Calculated properties

At the DFT (r2SCAN) level, a Zn atom (bonded to 4 O; 3.81 Å from the defect) at interstitial H (charge -1; as a hydroxyl; nearest metals Zn at 2.6 Å, In at 2.6 Å, In at 2.9 Å, In at 2.9 Å and In at 3.0 Å) in amorphous In-Ga-Zn oxide (In:Ga:Zn = 2:1:2) (remark: such values missed their lab check; a learned potential made the glass; it may ionize in a larger cell; metals trap two of the electrons, and in HSE06 such forms are almost never as stable as charge +1) shows a zinc-67 quadrupolar coupling C_Q of -23.2 MHz and a η$_Q$ of 0.77. According to r²SCAN on HSE06 geometries, the $\mathrm{H_{i}}$-$\mathrm{Si_{Al}}$ associate in theta-alumina [C2/m, monoclinic] (charge +1, spin 1/2, on the Al site with 4 O at a mean 1.77 Å, about C1 symmetry, nucleus: O with 1 H at 1.41 Å and 3 Al at 1.80 to 1.94 Å, 1.41 Å from the atom with the most spin) (remark: this charge is never the stable one) has an atomic spin population (Voronoi partitioning) of 0.201 electrons. According to B3LYP-D4/C-PCM, the second saddle point along the reaction path for Mo–O bond rupture by HF in water-solvated MoO$_2$(OH)-OMoO$_2$OH (cluster model for MoO$_3$) (no further explicit waters, etchant at 1 mol/L, a path on which the metal first binds the new group; at this point: Mo-O breaks) has a Mo–O(leaving group) distance of 3.378 Å and an absolute value of the imaginary frequency of 86 cm-1. At the DFT (r2SCAN) level, a Zn atom (with a share of the trapped electrons; neighbours O at 1.94, 1.98 and 1.99 Å; nearest metal Zn at 2.39 Å; 3.46 Å from the defect) at interstitial H (charge -1; as a hydroxyl; nearest metals Zn at 2.2 Å, Zn at 2.4 Å, Ga at 2.4 Å, Zn at 2.7 Å and Zn at 2.8 Å) in amorphous In-Ga-Zn oxide (In:Ga:Zn = 1:3:6) (remark: a learned potential made the glass; metals trap two of the electrons, and in HSE06 such forms are almost never as stable as charge +1; includes a lasting rearrangement of the glass) shows an excess s-electron population in the atomic sphere over that of the same atom in the absence of the defect of 0.06. According to CCSD(T)//ωB97X-D3(BJ), the gas-phase dissociative ionization e⁻ + InH(NMe2)2 → InH(NMe2)⁺ + NMe2 + 2 e⁻ (remark: not checked against measurements) has a thermodynamic threshold (T = 0 K) of 9.07 eV. At the PW6B95-D3(BJ)//ωB97X-D3(BJ) level, the post-reactive complex for WH(CH$_3$)$_5$ + BH$_3$ → WH$_2$(CH$_3$)$_4$ + BH$_2$CH$_3$ (ligand exchange, gas phase) (singlet state) (remark: not checked against measurements) shows a relative enthalpy ΔH at 298 K (isolated reactants taken as zero) of -164.5 kJ mol⁻¹. At the RPBE//rev-vdW-DF2 level, the reaction Mo(PF3)6* → Mo(PF3)5* + PF3* on Mo(110) precovered with 4.6 N per nm² (1.75 nm² cell) (remark: the layer rearranges into a higher form than its reference, and a lower one may exist; the search may have missed a lower arrangement of the layer; only an estimate, as no saddle converged; the reactant is unbound in this method, so this means little) shows an activation energy (E$_a$) relative to the adsorbed reactant state of 2.86 eV. At the transition-state theory with Eckart tunneling on ωB97M-V//ωB97X-D3(BJ) level, the gas-phase reaction MoCp2 + SiH3NHSiH3 → MoH(N(SiH3)2)Cp2 (second reactant: a molecular model of an imide bridge; surface modeled: silicon nitride) (remark: not checked against measurements; needs a change of spin, so may be far slower; another path, which needs no crossing of spins, may set the rate) shows a base-10 logarithm of the high-pressure-limit probability of reaction per collision on the singlet potential energy surface at 100 °C of -14.4, a base-10 logarithm of the high-pressure-limit probability of reaction per collision on the singlet potential energy surface at 200 °C of -12.8, a base-10 logarithm of the high-pressure-limit probability of reaction per collision on the singlet potential energy surface at 300 °C of -11.7 and a base-10 logarithm of the high-pressure-limit probability of reaction per collision on the singlet potential energy surface at 400 °C of -10.9. According to hybrid DFT (HSE06), the $\mathrm{Ti_{Si}}$-$\mathrm{Mg_{Si}}$ associate in β-silicon nitride [P6$_3$/m, hexagonal] (spin state with total moment 0 μB for defect charge 0 and 1 μB for defect charge -1, metastable form of the defect at charge -1) (remark: one vibration describes it poorly; such barriers missed their lab check, and real ones can be far lower) has an E$_b$,p (classical, CC diagram, q = -1 before capture) of 0.21 eV. According to DFT (r2SCAN), vacancy-mediated migration of manganese in MoC (molybdenum monocarbide) [P-6m2, hexagonal] (substituting for C, as a complex with a vacant C site) has a Bader atomic charge of manganese in the transition-state configuration of -0.23 e, a transition-state manganese magnetic moment of 0 μB, a V$_{rel}$ (saddle point) of 9.7 Å³, a closest Mn-C contact in the saddle-point configuration of 2.10 Å and a closest Mn-Mo contact in the saddle-point configuration of 2.21 Å. At the hybrid DFT (HSE06) level, interstitial H near the HfO$_2$/Si(001) interface (7.9 Å into the Si from interface 2, the lower (001) face of Si against HfO2, bonded to 2 Si at charge +1, bonded to 1 Si at charge -1, Fermi level at the VBM of Si, against H2 molecules) (remark: one site in one model; its depth differs with its charge; not checked against measurements) shows a formation energy (q = -1) of 2.43 eV. According to PBEsol ΔSCF on r²SCAN geometries, the $\mathrm{P_{Si}}$-$\mathrm{Al_{Si}}$ associate in sinoite (disilicon dinitride oxide) (charge 0, atom: Al with 1 O at 1.77 Å and 3 N at 1.81 to 1.82 Å, part of the defect) (remark: such values missed their lab check, which had only other elements) has an Al 2p core-level binding energy shift relative to substitutional Al on the Si site in charge state -1 of 0.99 eV. At the DFT (LDA) level, a parallel bilayer of MoSi2N4 in AbBcBbA BcCaCcB stacking (under a vertical pressure of 2 GPa, sites lettered from the bottom, anions in capitals) (remark: not checked against measurements) shows a VBM energy with the top-side vacuum level set to zero of -5.281 eV and a conduction band minimum relative to the top vacuum level of -3.797 eV. According to PBEsol on HSE06 geometries, the $\mathrm{Al_{Si}}$-$\mathrm{Al_{Si}}$ associate in 3C-silicon carbide [F-43m, cubic] (3C polytype, charge -1, spin 1/2, about C2v symmetry, nucleus: C with 4 Si at 1.87 to 1.89 Å, 3.0 Å from the atom with the most spin, mean of 4 alike) has a carbon-13 contact hyperfine coupling of 1.69 MHz, a b(¹³C) (where A∥ = a + 2b) of 2.54 MHz and an atomic spin population (Voronoi partitioning) of 0.022 electrons. At the DFT (r2SCAN) level, Zn on Ga's site at the threading mixed (a+c) dislocation in GaN (gallium nitride) [P6$_3$mc, hexagonal] (Burgers vector b = 1/3⟨11-23⟩, ξ ∥ [0001], glide plane (1-100), most stable core structure found, defect spacing of 10.4 Å along the dislocation line) (remark: not checked against measurements) shows a charge transition level ε(0/-1) at the dislocation core, relative to the bulk VBM of 0.93 eV and an ε(0/-1) − E$_{VBM}$ in the bulk of 0.17 eV. According to r²SCAN + one-dimensional multiphonon theory with HSE06 coupling, P on Ge's site in α-quartz GeO2 [P3121] (net spin 1 μB at charge 0 and 0 μB at charge -1) (remark: one charge is never the lowest (negative U); near or past the s-wave limit, so it only shows fast capture; such values missed their lab check badly, and real capture can be far faster) has a direct non-radiative multiphonon capture cross-section for electrons at 300 K, defect initially in charge state 0 of 9.9e-14 cm². At the ωB97M-V/SMD//B3LYP-D4 level, the second transition state in the aqueous cleavage of the B-O bond of B(OH)2-OSi(OH)3 (a cluster model of borosilicate glass) by HF2⁻ (1 further explicit water, etchant at 1 mol/L, associative path; at this point: B-O breaks and H transfer) shows a Wiberg bond order (WBO) of the boron–oxygen bond to the leaving group of 0.28, a central B atomic charge (IAO) of 0.98 e and a charge of the departing O atom in the intrinsic atomic orbital basis of -0.89 e. At the PBEsol on r²SCAN geometries level, vacancy-mediated migration of tantalum in RhAl (rhodium aluminide) [Pm-3m, cubic] (substituting for Rh, as a complex with a vacant Rh site) (remark: not checked against measurements) shows an E$_b$(solute–vacancy), with E$_b$ > 0 for attraction of 0.15 eV. According to r²SCAN+rVV10, the reaction AsH2C(CH3)3(g) → AsHC(CH3)3* + H* (dissociative adsorption; AsHC(CH3)3 goes to the Ge atom and H to the Sn atom) at the two atoms of one dimer (bare Ge and bare Sn) on 2×1 reconstruction of the clean Ge(001) surface (lateral cell area of 2.56 nm²) has a new As-Ge bond length in the product of 2.45 Å and a new H-Sn bond length in the product of 1.72 Å. According to optB88-vdW on rev-vdW-DF2 geometries, an ordered monolayer of the phosphonic acid C11H26NO3P (R-PO(OH)2 → RPO3H* + ½ H2, R = 11-aminoundecyl) on clean (110) facet of RuAl (remark: this kind of calculation missed its lab check; r2SCAN+rVV10's magnetism here may be an artefact) has a packing density with the lower energy per molecule (3.19 vs. 3.99) of 3.19 molecules/nm². According to r²SCAN+rVV10//rev-vdW-DF2, the reaction CH3NC(CH3)NCH2* → CH3NC(CH3)NCH* + H* on Co/Si-terminated CoSi2(110) (remark: the same calculation in rev-vdW-DF2 missed its lab check) has an activation energy (E$_a$) relative to the adsorbed reactant state of 0.87 eV and a TS energy vs. gas-phase reactant of -2.87 eV. At the DFT (r2SCAN) level, the $\mathrm{Nb_{Zr}}$-$\mathrm{Ca_{Zr}}$ associate in monoclinic zirconia (most stable geometry for each charge state) (remark: the supercell may bias an open shell's anisotropy; not checked against measurements) shows a lowest principal elastic dipole moment at charge -2 and E$_F$ = E$_v$ (positive sign: defect expands the lattice) of 2.1 eV, an intermediate principal value of the elastic dipole tensor (positive = expansive) for charge state -2, Fermi level at the VBM of 5.1 eV and an elastic dipole tensor, max. principal value (q = -2, E$_F$ at VBM, > 0 for expansion) of 13.0 eV. At the hybrid DFT (HSE06) level, a Ge dangling bond (backed by three Ge) with added OH near the interface of SiO2 on Ge(001) (1.0 Å into the Ge from interface 2) (remark: one site in one model; shallow levels aren't counted; a lower structure may be missing; its depth differs with its charge) shows a charge state stable for all Fermi levels in the Ge band gap of 0.00 e. At the DFT (r2SCAN) level, a Zn atom (bonded to 4 O; 2.43 Å from the defect) at interstitial H (charge -1; as a hydroxyl; nearest metals Ga at 2.3 Å, Zn at 2.4 Å, Zn at 2.7 Å, In at 2.8 Å and Ga at 2.8 Å) in amorphous In-Ga-Zn oxide (In:Ga:Zn = 1:3:2) (remark: such values missed their lab check; a learned potential made the glass; metals trap two of the electrons, and in HSE06 such forms are almost never as stable as charge +1; includes a lasting rearrangement of the glass) shows a zinc-67 quadrupolar coupling C_Q of 39.5 MHz and a η$_Q$ of 0.28.